Computed values

Q: What does HSE06 give for MgAg2GeO4 (space group #7)?
A: The calculated smallest direct gap is 2.30 eV.